DFT results

We ran LDA on r2SCAN+rVV10 geometries on a short-circuited ZrN(111)/HfO2(001)/ZrN(111) capacitor with a polar Pca2_1 film and Zr-terminated electrodes (monodomain film of 8 cation layers, rocksalt ZrN electrodes strained to the film lattice, sharp interfaces, P relative to cubic fluorite) (remark: the same calculation in r2SCAN+rVV10 missed its lab check; the electrode is strained by up to 6.9%; includes any change in the interface's bonding) and found that its change in electron Schottky barrier height on polarization reversal (P away from minus toward the electrode) is 0.33 eV.
We ran DD-r2SCAN on the indium–antimony complex (InSi–SbSi) in diamond cubic silicon [Fd-3m, no. 227] (most stable geometry for each charge state) and found that its relaxation volume ΔV_rel of the 0 charge state is 22.6 Å^3, its strain derivative of the formation energy in charge state 0 under tensile biaxial strain in the (001) plane is -176 meV/%, its rate of change of the formation energy with uniaxial-stress tensile strain along [110], q = 0, lowest value over orientations is -88 meV/% and its maximum ∂E_form/∂ε over orientations, uniaxial tension along [110] with lateral relaxation, charge state 0 is -78 meV/%.
When the fluorine–silicon complex (FC–SiC) in 4H-silicon carbide [P63mc, no. 186] (most stable geometry for each charge state) is calculated with DD-r2SCAN (remark: not checked against measurements), the transition level ε(3+/+) measured from the VBM is 0.61 eV, the pressure coefficient of ε(+3/+1) − E_V is -7 meV/GPa and the pressure coefficient of E_C − ε(+3/+1) is 10 meV/GPa.
We ran DD-PBE0 on HSE06 geometries on C on O's site next to Mg on Hf's site in monoclinic HfO2 [P21/c] (charge -1, spin 1/2, on the O site with 3 Hf at a mean 2.08 Å, about C1 symmetry, nucleus: O with 1 C at 1.39 Å, 1 Mg at 2.12 Å and 2 Hf at 2.22 to 2.72 Å, 1.39 Å from the atom with the most spin) (remark: this charge is never the stable one) and found that its isotropic ¹⁷O hyperfine constant A_iso is -13.8 MHz, its ¹⁷O anisotropic hfi parameter (A∥ − a)/2 is -18.3 MHz, its oxygen-17 quadrupole coupling constant (QCC) is -8.35 MHz and its spin density integrated over the atom's Voronoi cell is 0.111 electrons.